DFT results

breakup of surface-bound RhCl(PF3)2 into adsorbed RhCl(PF3) and PF3 fragments on the (211) face of rhodium already carrying 7.3 CO per square nanometer, slab cell with a surface area of 1.78 nm² by harmonic transition-state theory on optB88-vdW//rev-vdW-DF2 (remark: the same calculation in rev-vdW-DF2 missed its lab check on clean surfaces' barriers; may be too fast, as any rise to the separated fragments isn't counted) -> log10 of the reaction probability per collision from the gas (300 °C, if the layer doesn't block it) 0.0
reaction IrCp(CO)2* → IrCp(CO)* + CO* on Ir(211) precovered with 7.7 O per nm², slab cell with a surface area of 1.82 nm² by harmonic transition-state theory on r2SCAN+rVV10//rev-vdW-DF2 (remark: the same calculation in rev-vdW-DF2 missed its lab check on clean surfaces' barriers; may be too fast, as any rise to the separated fragments isn't counted) -> log10 of the reaction probability per collision from the gas (300 °C, if the layer doesn't block it) 0.0
reaction Si3H8* → SiH3SiHSiH3* + H* on Si-terminated C54-TiSi2(111) precovered with 3.9 (Cp) per nm², slab cell with a surface area of 1.82 nm² by harmonic transition-state theory on r2SCAN+rVV10//rev-vdW-DF2 (remark: the same calculation in rev-vdW-DF2 missed its lab check on clean surfaces' barriers; the layer has a lower arrangement that the search missed; the surface itself rearranges; the layer rearranges into a higher form than its reference, and a lower one may exist; the barrier may be too low, as DFT didn't follow the whole path) -> log10 of the reaction probability per collision from the gas (300 °C, if the layer doesn't block it) -20.4
reaction Ru(PhEt)(chd)* → Ru(chd)* + PhEt* on Ru(10-15) precovered with 5.9 O per nm², 1.69 nm² cell, PhEt: ethylbenzene, chd: 1,3-cyclohexadiene by harmonic transition-state theory on rev-vdW-DF2 (remark: this method missed its lab check on clean surfaces' barriers; the layer rearranges into a higher form than its reference, and a lower one may exist; the search may have missed a lower arrangement of the layer; may be too fast, as any rise to the separated fragments isn't counted) -> log10 of the reaction probability per collision from the gas (300 °C, if the layer doesn't block it) 0.0
Si3H8* → SiH3SiH2SiH2* + H* on Cl-precovered, Si-terminated TaSi2(10-12) (9.2 Cl/nm²), slab cell with a surface area of 1.53 nm² by harmonic transition-state theory on optB88-vdW//rev-vdW-DF2 (remark: the same calculation in rev-vdW-DF2 missed its lab check on clean surfaces' barriers; the layer has a lower arrangement that the search missed; the surface itself rearranges; the layer rearranges into a higher form than its reference, and a lower one may exist; may include a further rebuilding of the surface; the layer is metastable; getting through the layer probably has a higher barrier) -> log10 of the reaction probability per collision from the gas (300 °C, if the layer doesn't block it) -10.9
loss of one H atom from adsorbed N2H4 to the Mo(110) surface, leaving NH2NH* and H*, at a PF3 precoverage of 3.6 per nm², slab cell with a surface area of 1.12 nm² by harmonic transition-state theory on RPBE//rev-vdW-DF2 (remark: the barrier may be too high, as the path starts above the reactants' lowest state; any barrier to entering the layer is left out) -> log10 of the reaction probability per collision from the gas (300 °C, if the layer doesn't block it) -0.3
elementary step AlH(CH3)2* → Al(CH3)2* + H* on the Al-terminated (001) surface of θ-phase CuAl2 at a preadsorbed Cl coverage of 9.6 nm⁻², slab cell with a surface area of 1.46 nm² by harmonic transition-state theory on r2SCAN+rVV10//rev-vdW-DF2 (remark: the same calculation in rev-vdW-DF2 missed its lab check on clean surfaces' barriers; the layer has a lower arrangement that the search missed; the surface itself rearranges; the layer rearranges into a higher form than its reference, and a lower one may exist; may include a further rebuilding of the surface; any barrier to entering the layer is left out) -> log10 of the reaction probability per collision from the gas (300 °C, if the layer doesn't block it) 0.0
reaction SiH2I2* → SiH2I* + I* on Si-terminated IrSi(011) (axes b < a < c) precovered with 2.5 CH2CHCH2 per nm², slab cell with a surface area of 1.57 nm² by harmonic transition-state theory on rev-vdW-DF2 (remark: this method missed its lab check on clean surfaces' barriers; any barrier to entering the layer is left out; the saddle is mainly another motion than the bond's breaking) -> log10 of the reaction probability per collision from the gas (300 °C, if the layer doesn't block it) -6.7